DFT results

compound  symmetry  system  theory  bulk modulus [GPa]
orthorhombic Pd<sub>2</sub>NiMn<sub>3</sub>As<sub>3</sub>  #38  -  r²SCAN  117
Gd2Rh6B  P4/mmm  -  r²SCAN  181
orthorhombic Cr<sub>3</sub>GeC  #63  -  r²SCAN  139
cubic TlLu  #221  -  r²SCAN  63
cubic Hg<sub>4</sub>Ni  #229  no spin  r2SCAN+rVV10  76
tetragonal ThCeN<sub>2</sub>  #141  no spin  r²SCAN  170
MnCuGe  Cmcm  -  r²SCAN  97
tetragonal UPS  #129  -  r2SCAN+rVV10  97
CaLaIr4  R-3m  -  r²SCAN  183
rhombohedral Cu<sub>3</sub>YTe<sub>3</sub>  #148  -  r2SCAN+rVV10  56
Ba6PbGe2  P-62m  -  r2SCAN+rVV10  25
cubic Rh<sub>3</sub>Ge  #221  -  r²SCAN  241